We ran r2SCAN0 on tetragonal Zr₂N₂O (space group I4/mmm) ((001)-plane biaxial strain: -0.8%) and found that its calculated band gap is 3.85 eV.
We ran PBEsol+U on rhombohedral Pb₃MgSe₂Te₂ (space group R3m) and found that its calculated band gap is 0.41 eV.